Simulation summary

monoclinic HfO2 (space group P21/c), F_O–Y_Hf, charge -1, spin 1/2, on the O site with 3 Hf at a mean 2.08 Å, about C1 symmetry, nucleus: O with 4 Hf at 2.12 to 2.29 Å, 2.12 Å from the atom with the most spin | DD-PBE0 on HSE06 geometries | a_iso(¹⁷O): -4.22 MHz | uniaxial hyperfine constant b of the oxygen-17 nucleus (A∥ = a + 2b): -7.14 MHz | eQV_zz/h at the ¹⁷O nucleus: 0.37 MHz | spin-up minus spin-down electron count in the atom's Voronoi cell: 0.090 electrons
alpha-Al2O3, Rh_Al, charge -1, spin 1/2, about C1 symmetry, nucleus: O with 4 Al at 1.81 to 2.01 Å, 4.27 Å from the atom with the most spin | r²SCAN on HSE06 geometries (remark: in a test radical the isotropic part was over 25% off the all-electron value) | a_iso(¹⁷O): -5.07 MHz | uniaxial hyperfine constant b of the oxygen-17 nucleus (A∥ = a + 2b): -0.71 MHz
monoclinic ZrO2 (space group P21/c), C on O's site next to Sc on Zr's site, charge +1, spin 1, on the O site with 3 Zr at a mean 2.09 Å, about C1 symmetry, nucleus: O with 1 C at 1.31 Å, 1 Sc at 2.18 Å and 2 Zr at 2.22 to 2.86 Å, 1.31 Å from the atom with the most spin | r²SCAN on HSE06 geometries (remark: in a test radical the isotropic part was over 25% off the all-electron value) | a_iso(¹⁷O): -22.9 MHz | uniaxial hyperfine constant b of the oxygen-17 nucleus (A∥ = a + 2b): 10.9 MHz
ZrHfO4 (space group Pc), Sr_Hf–Y_Hf, polar orthorhombic phase, Hf and Zr in alternate (001) planes, charge 0, spin 1/2, about C1 symmetry, nucleus: O with 2 Zr at 2.11 to 2.13 Å, 1 O at 2.30 Å and 1 Sr at 2.45 Å, with the most spin | PBEsol on HSE06 geometries (remark: a lower, rearranged state exists) | a_iso(¹⁷O): -29.6 MHz | uniaxial hyperfine constant b of the oxygen-17 nucleus (A∥ = a + 2b): -79.8 MHz | eQV_zz/h at the ¹⁷O nucleus: -8.28 MHz | spin-up minus spin-down electron count in the atom's Voronoi cell: 0.526 electrons